Formula	Symmetry	System	Method	Remark	Result
Mg14AgSb	P-6m2	under uniaxial strain of +1% in the [0001] direction	DFT-PBEsol	-	volume 21.9 Å³ per atom
Ca8MnGe2O14	Imm2	-	PBE+U	-	largest spin moment on one atom 2.980 μB
Cs2MnO2	Ibam	-	PBE+U	-	largest spin moment on one atom 4.460 μB
TaVO5	P2_1/m	+2.4% biaxial strain parallel to (001)	DFT-PBE	-	calculated band gap 1.57 eV
Cu4SiCS6	C2	-	optB88-vdW	doubtful	mean electron effective mass 0.88 electron masses
TaWGeSi3	Amm2	-	DFT-PBE	-	volume 14.6 Å³ per atom
GeSi2C2Sn	P3m1	-	DFT-r2SCAN	-	density of states within about 0.2 eV of the Fermi level 0.116 states/eV per atom
Fe2PdPt	P3m1	-	PET-OMat-S (machine-learned potential)	without LO-TO splitting	highest zone-center phonon frequency 245 cm⁻¹
Ca5As3H	P6_3/mcm	-1% biaxial strain parallel to (0001)	GLLB-SC	-	mean electron effective mass 0.92 electron masses
ordered Cd0.75Zn0.25Te	Cm	+3% biaxial strain parallel to (001)	DFT-PBEsol	-	hole mass (harmonic mean over directions) 0.191 m_e; energy relative to the unstrained cell 9.742 meV/atom; mean in-plane stress, positive in tension 1.629 GPa
ZrS2	Fm-3m	-	PBE+D3(BJ)	doubtful	density of states within about 0.2 eV of the Fermi level 0.144 states/eV per atom
Fe2CoPd	P4/mmm	-	PET-OMat-S (machine-learned potential)	-	bulk modulus 147 GPa